First-principles data

formula; space group; system; method; result
(001)-oriented Fe2Ni3 surface; Immm; thickness t = 12.6 Å; PBE; "average DOS within approximately ±0.2 eV of the Fermi level 0.977 states/eV per atom; spin polarisation near the Fermi level -70.20 %; max. atomic spin moment m_s 2.705 μ_B"
AgCa; Cmcm; -; PBE; "average DOS within approximately ±0.2 eV of the Fermi level 0.581 states/eV per atom; Fermi velocity averaged over the Fermi surface 5.367 10⁵ m/s"
Al3Co; R-3m; -; PBEsol; "average DOS within approximately ±0.2 eV of the Fermi level 0.492 states/eV per atom; Fermi velocity averaged over the Fermi surface 5.208 10⁵ m/s; spin polarisation near the Fermi level -19.91 %; max. atomic spin moment m_s 0.589 μ_B"
(010)-oriented NbO4Ti surface; Cmmm; thickness t = 10.0 Å; LDA; average DOS within approximately ±0.2 eV of the Fermi level 0.555 states/eV per atom
PtCuAl4; I422; -; r2SCAN; average DOS within approximately ±0.2 eV of the Fermi level 0.369 states/eV per atom
CGePbTe; R3m; sheet, 2L; rev-vdW-DF2; average DOS within approximately ±0.2 eV of the Fermi level 0.245 states/eV per atom
(0001)-oriented D019 SnTi3 surface; P6_3/mmc; thickness t = 4.7 Å; PBEsol; average DOS within approximately ±0.2 eV of the Fermi level 1.986 states/eV per atom
(001)-oriented rutile-type O2Ru surface; -; thickness t = 6.2 Å; PBE; average DOS within approximately ±0.2 eV of the Fermi level 0.608 states/eV per atom